compound; symmetry; experiment; theory; remark; energy of formation [eV/atom]
orthorhombic AgLi; Cmcm, orthorhombic; -; PET-MAD-S 1.6 (machine-learned potential); -; -0.12
trigonal Ga2YN3; P-3m1, trigonal; -; PET-MAD-S 1.6+D3(BJ) (machine-learned potential); -; -0.77
orthorhombic BN; Fmm2, orthorhombic; BN (hexagonal (graphite-like), P63/mmc): formation enthalpy = -254 kJ/mol; vdW-DF-cx; doubtful: it includes the strain energy of another functional's geometry; -1.34
hexagonal ZrTaSe2; P-6m2, hexagonal; -; SevenNet-0 (machine-learned potential); -; -0.50
monoclinic C3Si5; Pm, monoclinic; -; LAK; doubtful: it includes the strain energy of another functional's geometry; 0.21
cubic ZrSiO4; F-43m, cubic; ZrSiO4 (zircon, I41/amd): formation enthalpy = -2023.8 kJ/mol (298 K); WC; -; -3.01
Ga2AlBAs4; P3m1; -; PET-OMAD-S (machine-learned potential); -; -0.11
monoclinic In2B2AlP5; Cm, monoclinic; -; SevenNet-l3i5 (machine-learned potential); -; -0.18
orthorhombic Cu2TlBr3; Cmcm, orthorhombic; -; r2SCAN meta-GGA; -; -0.66
FeNiB; Cm; -; DFT (PBE); -; -0.25
trigonal NbSiC2; P3m1, trigonal; -; DFT-LDA; doubtful: it includes the strain energy of another functional's geometry; 0.06
rhombohedral CdPbTe2; R3m, rhombohedral; -; r2SCAN meta-GGA; doubtful: it includes the strain energy of another functional's geometry; -0.41
TaNbP2; Imm2; -; DFT (PBEsol); -; -1.07
monoclinic CSi3; Cm, monoclinic; -; DFT-LDA; doubtful: it includes the strain energy of another functional's geometry; 0.40
Ga2InSb3; P3m1; -; PBE+D3(BJ); -; -0.09
NbCu; P4/mmm; -; DFT (PBEsol); -; 0.09
hexagonal Pb3La5Br; P6_3/mcm, hexagonal; -; DFT (PBEsol); -; -0.92
rhombohedral SiSn; R3m, rhombohedral; -; DFT-LDA; -; 0.18
TaVMo2P4; Pmm2; -; PET-OMat-S (machine-learned potential); -; -0.76
tetragonal Au2IBr; I4_1md, tetragonal; -; SevenNet-0+D3(BJ) (machine-learned potential); -; -0.19
ZrTi3Si8; C222; -; DFT (PBE); doubtful: it includes the strain energy of another functional's geometry; -0.53
tetragonal Pb5S3Te2; I4/mmm, tetragonal; -; PET-MAD-S 1.6 (machine-learned potential); -; -0.58
tetragonal Al2Sc2YN5; I4mm, tetragonal; -; vdW-DF-C09; -; -1.88
rhombohedral RuTa; R-3m, rhombohedral; -; PET-OMAD-S (machine-learned potential); -; -0.06